Within LDA, MgMoBr6 in R-3 is found to have a magnetic moment of 0.25 μB/atom. SnGe in R-3m, rhombohedral was studied in GGA-PBEsol, where its volume equals 28.8 Å³/atom.